We ran r2SCAN + a Boltzmann size-effect model on MoB (I41/amd) ((001) top surface, current in that plane and perpendicular to [100], single crystal with fully diffuse surfaces) (remark: not checked against measurements; its bulk resistivity comes from a calculation that missed its lab check) and found that its thin-film resistivity at 295 K (5 nm thick) is 19.0 μΩ cm, its thin-film resistivity at 295 K (10 nm thick) is 15.6 μΩ cm and its thin-film resistivity at 295 K (20 nm thick) is 13.7 μΩ cm.
When Nb5B6 (Cmmm) ((011) top surface, current in that plane and perpendicular to [100], single crystal with fully diffuse surfaces, with the a axis shorter than b) is calculated with r2SCAN + a Boltzmann size-effect model (remark: not checked against measurements; its bulk resistivity comes from a calculation that missed its lab check), the thin-film resistivity at 295 K (5 nm thick) is 23.4 μΩ cm, the thin-film resistivity at 295 K (10 nm thick) is 17.8 μΩ cm and the thin-film resistivity at 295 K (20 nm thick) is 14.9 μΩ cm.
When BePd3 (Cmcm) (averaged over orientations, single crystal with fully diffuse surfaces) is calculated with r2SCAN+SOC + a Boltzmann size-effect model (remark: not checked against measurements; its bulk resistivity comes from a calculation that missed its lab check), the thin-film resistivity at 295 K (5 nm thick) is 17.6 μΩ cm, the thin-film resistivity at 295 K (10 nm thick) is 12.1 μΩ cm, the thin-film resistivity at 295 K (20 nm thick) is 9.10 μΩ cm and the thin-film resistivity at 295 K (50 nm thick) is 7.16 μΩ cm.